Formula; Space group; System; Theory; Remark; Result
FeCuO3; R-3; (0001) surface, 18.2 Å film; GGA-PBEsol; not the ground state; highest spin magnetic moment among all atomic sites 1.884 μB
PdCu2Sn2; P-6m2; (11-20) surface, 8.8 Å film; r²SCAN; doubtful; DOS near EF (about ±0.2 eV) 0.468 states/eV per atom
Nb3MoCN2(100) surface; Immm; 10.9 Å film; r²SCAN; -; work function 3.34 eV
Sb2SeTe2; C2/m; two-dimensional structure, 2 layers; rev-vdW-DF2; -; EA 4.84 eV
BaCuCoF6(100) surface; C2; 11.2 Å film; GGA-PBEsol; -; net magnetization 0.44 μB/atom
BaLaBi; I4/mmm; -; OFR2; -; DOS near EF (about ±0.4 eV) 1.153 states/eV per atom
Zn3PbS4; Pm-3m; -; SevenNet-l3i5 (machine-learned potential); -; formation energy per atom -0.37 eV/atom
Ga5Al3P5As3; P1; neutral Ga vacancy (site 1 of 5), 32-atom cell; r²SCAN; doubtful: the moment doesn't fit the electron count, so bands are partly filled on this k-mesh; calculated HOMO-LUMO energy gap ΔEHL 0.000 eV